Simulation summary

When MnN2O2 [P-3m1, trigonal] is calculated with rev-vdW-DF2, the net moment is 0.6 μB per atom.